crystal; symmetry; method; remark; result
SnPbSi2O8; P2/m; N12; -; atomic volume 10.2 A^3/atom
LaIrSb; I41md; HISS; -; calculated electronic band gap 0.00 eV
Sc2N; R-3m; r2SCAN; -; atomic volume 16.1 A^3/atom
YVO4; I41/amd; optB88-vdW; -; formation energy -3.39 eV atom⁻¹
CuPdAu7; P312; PBEsol; -; "longitudinal sound velocity v_l (polycrystalline) 3.494 km/s; transverse acoustic velocity v_T in polycrystalline form 1.290 km/s; Debye temperature derived from elastic moduli 172.3 K"
TiCu3Al2; P4/mmm; r2SCAN; -; total magnetic moment per atom 0.14 μ_B/atom
Ta2W2Re; I4mm; r2SCAN+SOC; -; N(E) within ~0.2 eV of E_F 0.337 states/eV per atom
CsNa2As; R3m; PBEsol; -; compression modulus 13 GPa
BaMgIn2; Fm-3m; r2SCAN; -; atomic volume 29.9 A^3/atom
Li2HgSiS2Se2; Fmm2; HSE06; doubtful; m_h* (harmonic average over directions) 0.965 m_e
Nb2PtAl3; P63/mmc; r2SCAN; -; atomic volume 15.6 A^3/atom
W2NbAl; P42/mmc; PBEsol; without LO-TO splitting; highest phonon wavenumber at q = 0 (without LO–TO splitting) 346 cm⁻¹